Calculated properties

compound; space group; case; theory; remark; result
Br3C2N; P2_1/c, #14; at 1.5 GPa; HSE06+D3(BJ); doubtful; hole effective mass m_h* harmonically averaged over directions 2.149 mₑ
Bi2Se6Sr3; R-3m, #166; [1-100] axis strained uniaxially by +2.4%; rev-vdW-DF2; -; "hole effective mass m_h* harmonically averaged over directions 0.570 mₑ; E_strain 2.976 meV per atom; σ (uniaxial, tension positive) 1.370 GPa"